Simulation summary

Formula	Space group	System	Method	Calculated electronic band gap [eV]	observed
Al₂NbNi	I4̄m2	-1% uniaxial strain along [100]	DFT-PBE	0.00	-
ordered CdSe₀.₅Te₀.₅	P4/nmm	started as P4/nmm	DFT (LDA)	0.00	-
MgFBr	P63/mmc	+2.4% uniaxial strain along [1-100]	hybrid DFT (HSE06)	5.15	-
In2AlB3N6	P3m1	-	rev-vdW-DF2	0.00	-
ordered Cd₀.₈Hg₀.₂S₀.₄Te₀.₆	Cm	-1% biaxial strain in the (100) plane	HSE06@PBE	0.75	-
LaYAl2O6	I-42m	at 4.5 GPa	DFT (LDA)	3.59	-
BiSbSeTe₂	-	free-standing 2D crystal, +4% biaxial strain in its plane	HSEsol	0.71	-
ordered Si₀.₅Sn₀.₂₅Ge₀.₂₅	P31m	-2% biaxial strain in the (0001) plane	PBE0	1.31	-
D019 Ti3Ga	P63/mmc	+3% shear strain between [11-20] and [0001]	DFT (LDA)	0.00	-
2H-S₂Sn	-	+2% uniaxial strain along [1-100], other dimensions held	GW (G0W0@PBE)	1.94	unstrained S2Sn (P-3m1): band gap 2.2 eV (298 K, direct)
Al₄GaO₁₂Sc₃	R3	-	DFT (LDA)	4.56	-
FeNi	C2/m	+1.5% biaxial strain in the (001) plane, other dimensions held	DFT-PBEsol	0.00	-